[r²SCAN with HSE06 band edges] LiMg2RuH7 (P63/mmc), interstitial H, in equilibrium with the phases into which the crystal would decompose: formation energy in the +1 charge state with the Fermi level at the valence band maximum = -1.55 eV, formation energy in the -1 charge state with the Fermi level at the valence band maximum = 4.54 eV
[r²SCAN with HSE06 band edges] TiSi2O6 (C2/c), Cl_O, site 8f at 0.14 0.24 0.22 (remark: further charges may be stable): number of unpaired spins in charge state +1 = 0.00, number of unpaired spins in charge state 0 = 1
[r2SCAN] SrCaGa2N2 (P4mm), (110) surface, ending in SrCaGa2N2 over SrCaGa2N2: direction-averaged surface stress (tensile positive) = 1.3 N/m
[r2SCAN] Ca3Ge2P4 (P21/c), (010) face, Ca2P-terminated, with P beneath: direction-averaged surface stress (tensile positive) = 0.7 N/m
[r2SCAN] Y3MnAlS7 (P63), (12-30) surface, ending in 2 S over S: filled surface-state level above Ev = 0.72 eV, onset of empty surface states below the bulk CB edge = 0.12 eV, direction-averaged surface stress (tensile positive) = -0.1 N/m
[HSE06] corundum (aluminum oxide), La_Al–O_i complex: pairing energy for Fermi energy at mid-gap (isolated defects minus complex) = 0.73 eV, pairing energy for Fermi energy at the conduction band edge (isolated defects minus complex) = 0.69 eV, pairing energy for neutral pair from neutral constituents (isolated defects minus complex) = 0.73 eV
[r²SCAN with HSE06 band edges] rubidium lanthanum tungstate (C2/m), Mg_La, in the growth that favours it most: defect formation energy at mid-gap = 1.73 eV
[HSE06] Ba5Nb2Ta2O15 (P-3m1), random alloy: computed SOC-corrected band gap = 4.22 eV, computed minimum vertical gap between the valence and conduction bands = 4.27 eV, computed bowing parameter b of the energy gap = 0.40 eV, optical bowing coefficient including spin–orbit interaction = 0.28 eV